Simulation summary

| compound | symmetry | system | method | remark | substitution energy [eV] |
|---|---|---|---|---|---|
| monoclinic BaSi6N8O | Cm, No. 8 | Al_Si (next to 3 N and 1 O), substitution level 1/12 | DFT-LDA | doubtful: it includes the strain energy of another functional's geometry | 1.67 |
| Mg4ZnO5 | R-3m | Li substituting for Mg (site 2 of 2), 1 in 16 | PET-OMat-S (machine-learned potential) | - | 2.04 |
| rhombohedral Zr3CN | R-3, No. 148 | Hf_Zr, substitution level 1/18 | PET-OMat-S (machine-learned potential) | - | -0.01 |
| B1 SnC | - | Ga_Sn, substitution level 1/16 | DFT (PBE) | - | 0.09 |